DFT results

Calculations on a Mn interstitial (Mn(i)) in ordered Ga0.125Al0.875N (Cm, monoclinic) (an ordered alloy) with HSE06 yield a nearest-neighbour distance dNN of Mn (neighbour: N), charge +4 of 1.82 Å, a nearest-neighbour distance dNN of Mn (neighbour: N), charge +3 of 1.97 Å, a nearest-neighbour distance dNN of Mn (neighbour: N), charge +2 of 2.00 Å, a nearest-neighbour distance dNN of Mn (neighbour: N), charge +1 of 2.12 Å, a nearest-neighbour distance dNN of Mn (neighbour: N), charge 0 of 1.88 Å and a nearest-neighbour distance dNN of Mn (neighbour: N), charge -1 of 1.88 Å.

Calculations on FE Hf0.5Zr0.5O2(001) (Pca2_1) between Si-terminated CoSi2(001) plates with no voltage across them (8 cation planes thick, ordered alloy, fluorite-type CoSi2 strained to fit the film, abrupt single-domain model, polarization counted from cubic fluorite, with 1/2 H added for each outermost cation at its top interface) with r2SCAN+rVV10 (remark: not checked against measurements; the electrode is strained by up to 5.1%; such voltages were far off in lab checks, mostly with the wrong sign) yield a built-in potential at zero displacement field (top minus bottom electron barrier) of -0.32 V.

Calculations on gaseous PtH(SiCl3)(CH3)2 with ωB97X-D3(BJ) (remark: a species has a lower, rearranged form) yield a magnitude of the dipole moment of 2.23 D.

With PBEsol, we obtain for the band of the bend of OH bonded to Hf and Si (mixed with the Si-O stretch of OH bonded to Si; bend of OH bonded to Si; the higher in wavenumber of 2 such; 2 modes per cell) at the reacting site before the step Hf-O-H* + InMe3 → Hf-O-InMe2* + CH4 (earlier: HfCl4 binds at O-H and loses Cl as HCl, then H2O replaces the grafted group's Cl with OH, releasing HCl (three times)) on α-cristobalite SiO2(101) surface with 4.9 single silanol groups per nm² (1.6 nm² cell) (remark: not checked against measurements; rough, from few k-points) a sum of the two in-plane components of the infrared intensity per cell of 430 km/mol.